Calculated properties

NiSiY (Pnma, orthorhombic), compare: structure / RPBE against the same structure relaxed again / RPBE energy relative to the lower-energy structure reported for its trial: 2 meV per atom
Be4CdTe5 (I-4m2, tetragonal), (101) surface / r²SCAN (remark: may be polar) / surface formation energy: 0.44 J/m2
chalcopyrite magnesium silicon arsenide / r²SCAN+rVV10 / donor level depth EC − ED (hydrogenic model): 42.3 meV / aB* of a hydrogen-like donor: 15.8 Å / total (electronic + ionic) dielectric constant ε0 for screening of a point charge: 10.8
Pb15ZnZr16O48 (Imm2) / HSE / formation energy from the elements: -2.53 eV per atom
NaCl-type lanthanum monosulfide / GGA-PBEsol / net magnetization: 0.00 μ_B/atom
AlC2Nb3 (P6_3/mmc, hexagonal), (10-10) surface / the study of adsorption in HSE06 (starting from r²SCAN's structures) / HSE06 adsorption energy of H: -0.65 eV / HSE06 adsorption energy of N: -1.67 eV / E_ads(H) − E_ads(N) (HSE06): 1.02 eV
BaHfO9Si3 (P-6c2, hexagonal) / r²SCAN / mass density: 4.54 g/cc / decomposition energy (negative if stable): -20 meV per atom / cohesive energy per atom: 6.74 eV per atom
MnPrSi (P4/nmm, tetragonal) / r²SCAN / lowest antisite pair formation energy: 2.08 eV
Lu2Mo4O15 (P21/c), interstitial Si / the study of a defect (r²SCAN, against HSE06's band edges) / ΔEf of the defect at midgap under optimal growth conditions for its formation: 2.89 eV / interstitial E_f at EF = Eg/2 (elemental chemical potential): -3.02 eV
N11Si6Sm3 (P4bm, tetragonal) / r²SCAN / formation energy from the elements: -1.53 eV per atom
Zn15SnSi16As16P16 (C2), no spin / r²SCANh / calculated VBM–CBM gap: 0.63 eV
AlNi6Ta (P6_3/mmc, hexagonal), (20-21) surface, spin-paired calculation / r²SCAN / surface formation energy: 2.72 J/m2